r2SCAN+rVV10 run on Ba-doped monoclinic Hf0.5Zr0.5O2 (P21/c) with Ba on 6.25% of cation sites and charge-compensating vacancies on 3.12% of O sites, Hf15Zr15Ba2O62 SQS supercell, one configuration, matched to the polar phase's (111) plane at 0% biaxial strain, own lowest-energy orientation finished: effective coordination number of Ba = 6.0, mean bond length of Ba = 2.566 Å, effective coordination number of Hf = 6.1, mean bond length of Hf = 2.111 Å, effective coordination number of Zr = 6.1, mean bond length of Zr = 2.130 Å
r2SCAN+rVV10 run on monoclinic HfO2, space group P21/c, with Ba on 6.25% and W on 6.25% of cation sites, stress-free, Hf28Ba2W2O64 SQS supercell, one configuration finished: effective coordination number of Ba = 6.5, mean bond length of Ba = 2.497 Å, effective coordination number of Hf = 6.3, mean bond length of Hf = 2.116 Å, effective coordination number of W = 5.5, mean bond length of W = 1.912 Å
r2SCAN+rVV10 run on SrTiO3 in the perovskite structure with 4 Ba and 4 Zr substituting for Sr and Ti, respectively, per 8 f.u., single quasirandom supercell with P1 symmetry at zero stress (remark: not checked against measurements) finished: effective coordination number of Ba = 11.2, largest displacement of Ba from its ideal site = 0.12 Å, mean bond length of Ti = 1.947 Å, shortest bond of Ti = 1.821 Å, effective coordination number of Ti = 5.2, largest displacement of Ti from its ideal site = 0.20 Å